Computed values

A (100) slab of orthorhombic perovskite strontium hafnium oxide [Pnma, no. 62] (5.8 Å film) was studied in LDA (remark: doubtful: it includes the strain energy of another functional's geometry), where its surface energy equals 1.49 J/m².